First-principles data

[LDA] AlPSiS (P3m1): mean atomic volume = 20.5 A^3/atom
[PBEsol] Li3MgW2Pd18 (I4mm): mean atomic volume = 14.4 A^3/atom
[PET-OMAD-S (machine-learned potential)] MgCdHg2S4 (I-42m): mean atomic volume = 24.4 A^3/atom
[PBEsol] Sc5ZrRh4 (P4/mmm): mean atomic volume = 17.4 A^3/atom